compound  space group  case  method  remark  result
indium phosphide (InP)  -  iridium replacing indium, in its lowest form at each charge  DD-r2SCAN  the spin is unsure  transition level above valence band (+1/0) 0.72 eV; pressure coefficient of the transition level's height above the valence band (+1/0) -8 meV/GPa; pressure coefficient of the transition level's depth below the conduction band (+1/0) 96 meV/GPa
intermetallic Al$_3$Sc  Pm-3m  free-standing [110] NW (diameter 2.03 nm), 110 atoms per repeat, as Al82Sc28, 300 K, current along the wire  PBEsol on rescaled r2SCAN geometries  not checked against measurements; a slightly lower magnetic state may exist  ballistic conductance (Fermi level shifted by -0.2 eV) 14.4 G₀; ballistic conductance (Fermi level shifted by -0.1 eV) 14.9 G₀; ballistic conductance (Fermi level shifted by +0.1 eV) 12.9 G₀; ballistic conductance (Fermi level shifted by +0.2 eV) 10.8 G₀
hafnium zirconium oxide (HfZrO$_4$)  Pc  carbon–tantalum complex (C$_\text{O}$–Ta$_\text{Hf}$), polar orthorhombic phase, Hf and Zr in alternate (001) planes, charge 0, spin 1/2, on the O site with 2 Hf and 1 Zr at a mean 2.11 Å, about C1 symmetry, nucleus: C with 1 Ta at 1.97 Å, 1 Hf at 2.23 Å and 1 Zr at 2.26 Å, part of the defect and with the most spin  HSE06 hybrid DFT  this charge is never the stable one  principal ¹³C hyperfine value (smallest in size) -20.2 MHz; principal ¹³C hyperfine value (middle in size) -20.8 MHz; principal ¹³C hyperfine value (largest in size) 140 MHz; core-polarization part of the isotropic ¹³C hyperfine coupling -63.0 MHz
polar orthorhombic (Pca21) HfO$_2$ with Sc on 9.38% of the cation sites and V on 9.38% of the cation sites  -  stress-free, one quasi-random Hf26Sc3V3O64 cell, single domain, axis 1 the long one and 3 along the polarization as counted from fluorite  DFT (PBEsol)  not checked against measurements; uncertain, as one strain is very soft  piezoelectric constant d31 -8.8 pm/V; piezoelectric constant d32 -1.4 pm/V; piezoelectric constant d15 -36.2 pm/V; piezoelectric constant d24 -7.3 pm/V
interstitial In near the interface of amorphous Al2O3 on amorphous InGaZn4O7  -  0.7 Å into the amorphous InGaZn4O7 from interface 2, bonded to 5 O at charge +3, bonded to 5 O at charge +1  HSE06 hybrid DFT  one site in one model; the defect moves or rebonds away from this site  net spin moment (charge state +3) 0.00 μB; length of the In atom's shortest bond, to O (charge state +3) 2.097 Å; intrinsic atomic orbital (IAO) charge of the In atom (charge state +3) 1.17 e
1T-TiS$_2$ monolayer, free-standing, with one top-side S point vacancy and one Re atom  -  -  r2SCAN+rVV10  not checked against measurements  barrier to pass through the sheet from its deepest site 1.66 eV
cubic La2O3  Ia-3  Ca on La's site, on the 24d site with 6 O neighbours at a mean 2.45 Å  r2SCAN with HSE06 band edges  r2SCAN misplaces the host's 4f levels; the host's gap may be too narrow; the carriers probably lie mostly on the host's atoms; this method missed its lab check  transition level above valence band (+1/-1) 0.88 eV; transition level below conduction band (+1/-1) 4.04 eV
elementary step C$_2$H$_5$* → CH$_3$* + CH$_2$* on the Al-terminated D0₂₃-ZrAl$_3$(110) slab  -  -  harmonic transition-state theory on RPBE//rev-vdW-DF2  -  log10 of the forward rate constant in s⁻¹ (200 °C) -5.5; log10 of the forward rate constant in s⁻¹ (300 °C) -2.2; log10 of the forward rate constant in s⁻¹ (400 °C) 0.1; log10 of the backward rate constant in s⁻¹ (300 °C, per site at unit coverages) -5.4
titanium oxide (TiO$_2$)  P4$_2$/mnm  (101) cleavage, rutile-type structure, cut between atomic planes 0.97 Å apart, with O outermost on both sides  r2SCAN meta-GGA  -  traction (at a rigid opening of 1.05 Å) 18.4 GPa; traction (at a rigid opening of 1.4 Å) 10.8 GPa; traction (at a rigid opening of 1.9 Å) 4.93 GPa; traction (at a rigid opening of 2.6 Å) 1.63 GPa; traction (at a rigid opening of 3.6 Å) 0.28 GPa
Ti2N  P42/mnm  Br migration by the interstitial mechanism, in the fastest direction, along [001]  RPBE + harmonic transition-state theory on rescaled r2SCAN geometries and vibrations  not checked against measurements; the small cell strains the saddle, raising its energy; one saddle of the network is mostly a move of host atoms, with an assumed prefactor; rough, as the barrier is comparable to kT  log10 of the diffusivity in m²/s (100 °C) -8.7; log10 of the diffusivity in m²/s (400 °C) -8.2; log10 of the diffusivity in m²/s (800 °C) -7.9; activation energy of diffusion (Arrhenius slope at 400 °C) 0.09 eV; log10 of the diffusion prefactor D0 in m²/s (400 °C) -7.5
(001) surface of SnF$_4$  -  reaction SnBr2* + F* + HBr(g) → SnBr3* + HF(g) at a top Sn atom (originally bonded to 6 F), 1.65 nm² cell  HSE06-D3(BJ)//r2SCAN+rVV10  not checked against measurements; a state may be metastable  reaction energy of the ligand's uptake 0.11 eV
amorphous indium gallium oxide with an atomic In:Ga ratio of 3:1  -  O atom (neighbours In at 2.08 Å (which has 5 O), In at 2.11 Å (6 O), In at 2.12 Å (6 O)), defect-free, quenched sample 5, 1 eV broadening, energy scale calibrated to ZnO's measured peak  LAK with a full core hole on r2SCAN geometries  such values missed their lab check; a learned potential made the glass  onset of the O K-edge absorption (where the cross-section reaches 0.25 Mb) 531.45 eV; centroid of the O K-edge absorption (over 528 to 548 eV) 538.34 eV; peak energy of the O K-edge absorption (1st of 3 peaks) 533.2 eV; peak energy of the O K-edge absorption (2nd of 3 peaks) 535.7 eV; peak energy of the O K-edge absorption (3rd of 3 peaks) 538.5 eV
4H-SiC  -  nitrogen–titanium complex (N$_\text{C}$–Ti$_\text{Si}$), 4H polytype, charge 0, spin 1/2, on the hexagonal site of C and the quasi-cubic site of Si, about Cs symmetry, nucleus: Si with 4 C at 1.83 to 1.90 Å, 3.11 Å from the atom with the most spin, mean of 2 alike  PBEsol on HSE06 geometries  -  net spin on the atom (in its Voronoi cell) 0.011 electrons
ferroelectric o-phase (Pca21) HfO$_2$ (111) layer between two grounded Ru (0001) contacts  -  6 cation planes thick, hcp Ru strained to fit the film, abrupt single-domain model, polarization counted from cubic fluorite, with 1/2 O added for each outermost cation at its top interface, polarized toward the top interface  PBEsol on r2SCAN+rVV10 geometries  not checked against measurements  out-of-plane electric field in the film (negative if it opposes the polarization) 3.4 MV/cm
glassy SrTiO$_3$  -  reaction Ti-O + H2 → Ti-H + H-O of one molecule with one Ti-O bond, at one 1.98 Å bond picked for a low transition state, with the attacked Ti bonded to 5 O, and the leaving O to 3 Ti and 1 Sr at angles of 96°, 107° and 156° to the bond  PBE0-D3(BJ) on r2SCAN+rVV10 geometries  the same calculation in r2SCAN+rVV10 missed its lab check on reaction energies; a learned potential made the glass; other bonds change too; the search is unsure in glasses with a metal; reducing the cations instead may be far more favourable; the attacked bond doesn't fully break  reaction energy (from the free gas and the empty glass, negative if favourable) 0.01 eV
cubic BAs  F-43m  Co$_\text{i}$ migration, path: the lowest for long-range travel, charge +1  HSE06 hybrid DFT  not checked against measurements  lowest principal value of the saddle's elastic dipole less the ground state's orientation average (positive if it expands the crystal) -2.2 eV; middle principal value of the saddle's elastic dipole less the ground state's orientation average (positive if it expands the crystal) 3.8 eV; highest principal value of the saddle's elastic dipole less the ground state's orientation average (positive if it expands the crystal) 8.8 eV
vacant arsenic site near the boundary between the HfO$_2$ overlayer and indium-terminated InAs(001)  -  5.0 Å into the InAs from interface 1, the upper cation-terminated (001) face of InAs against HfO2, at a site bonded to 4 In  HSE06 hybrid DFT  one site in one model; one charge is only metastable; this method missed its lab check  transition level above valence band of InAs (+3/+2) 0.34 eV; transition level below conduction band of InAs (+3/+2) -0.10 eV; transition level above valence band of amorphous HfO2 (+3/+2) 2.86 eV; transition level below conduction band of amorphous HfO2 (+3/+2) 2.69 eV; transition level above valence band of InAs (+2/+1) -0.28 eV; transition level below conduction band of InAs (+2/+1) 0.52 eV
a-InGaZnO (In:Ga:Zn = 3:2:1)  -  O atom (bonded to 3 In, 1 Ga and 1 Zn at 1.96 to 2.47 Å), defect-free, quenched sample 4  HSE06 on r2SCAN geometries  such values missed their lab check; a learned potential made the glass  quadrupole coupling C_Q of ¹⁷O -2.44 MHz
aluminum nitride (AlN)  -  beryllium–titanium complex (Be$_\text{Al}$–Ti$_\text{Al}$), charge 0, atom: Ti with 4 N at 1.88 to 1.97 Å, part of the defect  r2SCAN ΔSCF  such values missed their lab check, which had only other elements  core-level Ti 2p binding-energy shift (relative to Ti on Al's site at charge +1) -0.64 eV; initial-state part of the Ti 2p shift (relative to Ti on Al's site at charge +1) -0.63 eV; final-state (screening) part of the Ti 2p shift (relative to Ti on Al's site at charge +1) -0.01 eV
otherwise hydrogen-covered silicon (110) face  -  band of the bend of SiH bonded to three Si (2 modes per cell) at the reacting site before the step Cl* + H* → HCl(g) (at two top atoms that face each other across a trough (Ge-Cl and Ge-H)), 1.3 nm² cell  r2SCAN+rVV10  not checked against measurements  infrared intensity (per cell, field normal to the surface) 1.4 km/mol
gaseous Mo(CH3N(CH3)NH)Cp(CO)2  -  -  ωB97X-D3(BJ)  -  dipole moment 4.00 D
heavily manganese-doped GaN (P63mc, 2.78% of the gallium replaced, 1.2×10²¹ dopant atoms/cm³)  -  periodic array of neutral dopants, at the undoped r2SCAN lattice, site symmetry 3m, no spin-orbit coupling  r2SCAN meta-GGA  not checked against measurements  calculated mean energy of the majority-spin Mn d level in the gap (above the valence band edge) 1.03 eV; calculated bottom of the majority-spin Mn d level in the gap (above the valence band edge) 0.84 eV; calculated top of the majority-spin Mn d level in the gap (above the valence band edge) 1.29 eV; filling of the majority-spin Mn d level in the gap 68 %; share on Mn of the majority-spin Mn d level in the gap 54 %
amorphous SiO2 of ordinary density, built by bond switching  -  reaction Si-O + H2 → Si-H + H-O of one molecule with one Si-O bond, lowest found in a search over such bonds  rev-vdW-DF2 on r2SCAN+rVV10 geometries  barely checked against measurements; the glass is a bond-switching model; probably about 0.2 eV too low, to judge by coupled cluster on molecules; the attacked bond doesn't fully break  transition-state energy (relative to the free gas and the empty glass) 1.83 eV
Rh  Fm-3m  tin atoms randomly occupying rhodium lattice sites, 5.8 per 100 lattice sites  LDA on PBEsol geometries  -  density of states at the Fermi level 1.2 states/(eV atom)